reaction TiBr4(g) + 4 SiH2Cl2(g) → TiSi2(s) + 2 SiBr2(g) + 8 HCl(g); RPBE//rev-vdW-DF2 (remark: this method missed its lab check, putting depositions too far uphill); electronic reaction energy 8.62 eV; reaction free energy with each gas at 1 bar (200 °C) 5.29 eV; reaction free energy with each gas at 1 bar (300 °C) 4.64 eV; reaction free energy with each gas at 1 bar (400 °C) 3.99 eV
amorphous Ta2O5 with a surface OH concentration of 4.7 per nm², reaction O-Hf(NEtMe)3* + H2O → O-Hf(NEtMe)2(OH)* + HNEtMe (co-reactant's ligand exchange; following O-H* + Hf(NEtMe)4 → O-Hf(NEtMe)3* + HNEtMe; the grafted Hf is bonded to one O and one OH of the surface), 1.27 nm² cell; r2SCAN+rVV10 (remark: one patch of a glass that a learned potential made); Bader charge of the reacting Hf atom at the transition state 2.60 e; Bader charge of the reacting N atom at the transition state -1.22 e; Bader charge of the reacting O atom at the transition state -1.26 e; Bader charge of the reacting H atom at the transition state 0.57 e
amorphous SiO2 surface with a coverage of 4.1 OH/nm², etch step (*O)2SiF2 + CHF3(g) → (*O)SiF3 + *OCHF2 (CHF3 breaking the Si-O back bond; once the site has reacted with 1 HF), at the Si that starts bonded to F at 1.57, F at 1.58, O at 1.60 and O at 1.61 Å, whose 1.61 Å bond breaks, 1.45 nm² cell; r2SCAN+rVV10 (remark: one patch of a glass that a learned potential made; one site of one small amorphous model; the surface is metastable, as it has a lower form; charges from the smooth valence density); total Bader charge of the atoms that came from the gas (with the products adsorbed) -0.25 e
OH⁻ formation from ReO2(OH) by gas-phase DEA with loss of neutral ReO2; PBE0-D3(BJ)//ωB97X-D3(BJ) (remark: not checked against measurements); thermochemical threshold energy at 0 K 3.47 eV
the Al vacancy on Al-terminated D022 Al3Ti(001), ideal cut, lowest-energy termination; RPBE + transition-state theory with r2SCAN vibrations (remark: the same calculation in r2SCAN missed its lab check on pure metals' adatoms); log10 of the defect's own diffusion coefficient in cm²/s at 300 °C -4.3; log10 of the surface mass-transport diffusivity δD in cm³/s at 100 °C (stoichiometric crystal) -20.9; log10 of the surface mass-transport diffusivity δD in cm³/s at 300 °C (stoichiometric crystal) -16.8; log10 of the surface mass-transport diffusivity δD in cm³/s at 400 °C (stoichiometric crystal) -15.6
V_O defect in amorphous In-Ga-Zn oxide, In/Ga/Zn = 1/1/2, 162-atom sample no. 1; HSE06 + transition-state theory with r2SCAN prefactors (remark: a learned potential made the glass; not checked against measurements; corrected for the glass's own relaxation); log10 of the defect's diffusivity in cm²/s (charge +2, at 100 °C) -18.3; log10 of the defect's diffusivity in cm²/s (charge +2, at 200 °C) -14.9; log10 of the defect's diffusivity in cm²/s (charge +2, at 300 °C) -12.8; log10 of the defect's diffusivity in cm²/s (charge +2, at 400 °C) -11.3
Al(CH3)-covered Ir(211), 1.09 nm² cell; rev-vdW-DF2; work function (9.1 per nm²) 4.39 eV; mean Bader charge per adsorbate (9.1 per nm²) 1.33 e; work function (11.0 per nm²) 4.26 eV; mean Bader charge per adsorbate (11.0 per nm²) 1.34 e
conversion of H3PO4 and S(GeH3)(GeH2OH) to P(O)(OH)2(OGeH2OH) and SH(GeH3) in an aqueous medium, undissociated molecules at 1 mol/L in pure water, no explicit solvent; PBE0-D3(BJ)/SMD//B3LYP-D4 (remark: checked against only a few measurements); Gibbs energy of reaction at 25 °C 8.9 kJ/mol
O-transfer channel of the gas-phase MoOF4 + CO reaction leading to MoF4 + CO2; ωB97X-D3(BJ) (remark: spin-contaminated); transition-state entropy at 298 K and 1 bar (relative to the separated reactants, singlet path) -129.3 J/(mol K); zero-point contribution to the transition-state enthalpy (relative to the separated reactants, singlet path) 0.5 kJ/mol
β-Ga2O3 (space group C2/m), W on Ga's site, charge +2, spin 1/2, on the Ga site with 6 O at a mean 2.00 Å, about Cs symmetry, nucleus: O with 3 Ga at 1.91 to 2.12 Å and 1 W at 2.07 Å, 2.07 Å from the atom with the most spin, mean of 2 alike; PBEsol on HSE06 geometries; isotropic ¹⁷O hyperfine coupling a -2.05 MHz; axial ¹⁷O hyperfine coupling b (A∥ = a + 2b) -3.54 MHz; quadrupole coupling eQVzz/h of ¹⁷O -2.09 MHz; net spin on the atom (in its Voronoi cell) 0.040 electrons
α-Al2O3 (space group R-3c), F on O's site next to a vacancy of O, charge 0, spin 1/2, about C1 symmetry, nucleus: Al with 5 O at 1.88 to 2.01 Å, 2.71 Å from the atom with the most spin; HSE (remark: the isotropic part lacks core polarization); isotropic ²⁷Al hyperfine coupling a 476 MHz; axial ²⁷Al hyperfine coupling b (A∥ = a + 2b) 18.2 MHz
homogeneous gas reaction in which W(CO)5 oxidatively adds HCl to afford WHCl(CO)5; ωB97X-D3(BJ); activation entropy at 298 K and 1 bar (from separated reactants, singlet path) -131.6 J/(mol K); zero-point contribution to the activation enthalpy (from separated reactants, singlet path) -2.0 kJ/mol
B2 IrAl (space group Pm-3m), r2SCAN structure; GGA-PBEsol; ballistic conductance per area (across the (001) plane) 0.343 ×10¹⁵ S/m²; ballistic conductance per area (across the (110) plane) 0.323 ×10¹⁵ S/m²; ballistic conductance per area (across the (111) plane) 0.326 ×10¹⁵ S/m²
β-Si3N4 (space group P6_3/m), Hg_Si, net spin 1 μB at charge -1 and 0 μB at charge -2; HISS (remark: such values missed their lab check); relaxation energy (charge -1, from the geometry of charge -2) 0.61 eV; Huang Rhys factor (charge -1, from the geometry of charge -2) 12; effective phonon energy (charge -1, along the -1/-2 configuration coordinate) 39 meV; relaxation energy (charge -2, from the geometry of charge -1) 0.69 eV; Huang Rhys factor (charge -2, from the geometry of charge -1) 13; effective phonon energy (charge -2, along the -1/-2 configuration coordinate) 44 meV
low-density amorphous InGaZnO4 (5.24 g/cm³), 17 non-hydroxyl O atoms (those within 4 Å of the defect) at an O vacancy holding two H (charge +2; as one H on metal and a hydroxyl; the missing O was bonded to 2 In and 2 Zn; nearest metals In at 2.0 Å, In at 2.2 Å, Zn at 2.2 Å, Zn at 2.3 Å and Ga at 3.4 Å); r²SCAN (remark: not checked against measurements; a learned potential made the glass; without the cell's charged background, about 0.2 eV higher per unit of positive charge); mean initial-state O 1s binding-energy shift (relative to the same atoms without the defect) 0.25 eV
gas-phase dissociative electron attachment e⁻ + MoCpMe(CO) → MoCpMe⁻ + CO; B2GP-PLYP-D3(BJ)//ωB97X-D3(BJ) (remark: not checked against measurements; a ground state's spin is unsure); thermochemical threshold energy at 0 K 1.02 eV